(110) Zr₂NbIn surface [P4/mmm], 9.9 Å thin film | r²SCAN | vacuum work function: 4.32 eV